Simulation summary

- 4H-SiC in P63mc, Al on C's site, 4H polytype, hexagonal (h) C site, charge +1, 2 unpaired electrons, no free-carrier scattering, 1e20 defects/cm³, averaged over directions: PBEsol (partly with r2SCAN force constants) + T-matrix and Boltzmann transport (remark: the same calculation in r2SCAN missed its lab check on dopants that give free carriers; the defect's scattering is probably a little low; leaves out scattering by the defect's spin or reorientation; from a small supercell, whose images affect the defect strongly; sensitive to a small gap between the defect's levels) reduction in lattice thermal conductivity at room temperature 67 %, 300 K thermal resistivity rise due to defects 4.8 m K/kW
- Al1 N1, P dopant on an Al site (P_Al), q = -2, P relaxed off-site, no electron–phonon scattering, defect density 1e20 cm⁻³, isotropic average: r2SCAN + T-matrix and Boltzmann transport (remark: this method missed its lab check on dopants that give free carriers; the defect's scattering is probably a little low) reduction in lattice thermal conductivity at room temperature 72 %, 300 K thermal resistivity rise due to defects 7.4 m K/kW
- α-Al2O3, Sn dopant on an Al site (Sn_Al), q = +1, defect density 1×10²⁰ cm⁻³, without phonon-carrier scattering, orientational average: r2SCAN + T-matrix and Boltzmann transport (remark: this method missed its lab check on dopants that give free carriers; the defect's scattering is probably a little low) reduction in lattice thermal conductivity at room temperature 26 %, 300 K thermal resistivity rise due to defects 8.8 m K/kW
- Ge, Fe interstitial (Fe_i), 1 × 10^20 defects per cm^3, each with charge +1 and 3 unpaired electrons, no phonon scattering by free carriers: HSE06 (partly with r2SCAN force constants) + T-matrix and Boltzmann transport (remark: the same calculation in r2SCAN missed its lab check on dopants that give free carriers; leaves out scattering by the defect's spin or reorientation; rough, as its electronic state depends on the k-points; rough, as an atom is too loosely held to be harmonic) reduction in lattice thermal conductivity at room temperature 43 %, 300 K thermal resistivity rise due to defects 11 m K/kW